monoclinic Cd₂TeSe (Cm) (+3% uniaxial deformation along [010]) was studied in PBE, where its mean electron mass equals 0.05 electron masses.
Within PBEsol, tetragonal CdAl₂Te₄ (I4̄) (at 4 GPa) is found to have a mean electron mass of 0.27 electron masses.